Computed values

Q: What does r2SCAN meta-GGA give for NiCo2Se4 (Fd-3m) (-2% biaxial strain in the (001) plane)?
A: The density of electronic states g(E) within roughly 0.4 eV on either side of the Fermi level is 0.457 states/eV per atom.

Q: What does GFN1-xTB (tight binding) give for the molybdenum rhenium sulfide Mo3ReS8 (Imm2) (+2.4% uniaxial strain parallel to [100]) (remark: doubtful: it relaxed to a cell whose proportions differ from the given one's by over 8%)?
A: The density of electronic states g(E) within roughly 0.4 eV on either side of the Fermi level is 0.224 states/eV per atom, the strain energy per atom is 3.571 meV per atom and the stress along the uniaxial loading direction (positive for tension) is 2.622 GPa.

Task: estimate the DFT-LDA result for Ta4FeS8 (F-43m).
Answer: density of electronic states g(E) within roughly 0.4 eV on either side of the Fermi level 0.642 states/eV per atom, spin polarization near the Fermi level -53.43 % and maximum atom-resolved spin moment 2.997 μB

Task: estimate the AM05 result for Al6N5P (P3m1).
Answer: density of electronic states g(E) within roughly 0.4 eV on either side of the Fermi level 0.089 states/eV per atom